First-principles data

When a neutral Y vacancy in YZrPSe [R3m] (28-atom cell) is calculated with r2SCAN, the mean outward shift of the defect site's first shell of neighbours is 0.012 Å and the largest shift of a host atom is 0.063 Å. When the neutral cobalt vacancy (14-fold site) in Ru2Co2PtAl5 [P4mm] (40-atom supercell) is calculated with r2SCAN, the mean outward shift of the defect site's first shell of neighbours is -0.006 Å and the largest shift of a host atom is 0.039 Å.